Calculated properties

clean copper (111) surface, ordered monolayer of the phosphonic acid C11H26NO3P (R-PO(OH)2 → RPO3H* + ½ H2, R = 11-aminoundecyl) by BEEF-vdW on rev-vdW-DF2 geometries (remark: this kind of calculation missed its lab check) => surface density that minimises the energy per adsorbed molecule (3.64, 4.55 and 5.21 compared) 3.64 molecules/nm²
bare (-111)-oriented monoclinic HfO2 surface, ordered monolayer of the carboxylic acid C13H23F3O2 (R-COOH → RCOO* + H*, R = 12,12,12-trifluorododecyl, H* on a surface anion) by r2SCAN+rVV10 on rev-vdW-DF2 geometries (remark: this kind of calculation missed its lab check) => grafting density σ with the lower energy per molecule (tested at 2.29 and 4.58) 2.29 molecules/nm²